* TaVB4 [P6/mmm]: a calculation of the electrons' pair interaction (RPA screening on LDA's bands) Fermi-surface-averaged screened Coulomb interaction μ 0.32